{"compound": "La3Cu2Br2", "space_group": "P-6m2, #187", "method": "DFT-r2SCAN", "net magnetic moment μ [μB/atom]": 0.00}
{"compound": "BiO2", "space_group": "P42/mnm, #136", "method": "DFT-r2SCAN", "E_f [eV per atom]": -1.00}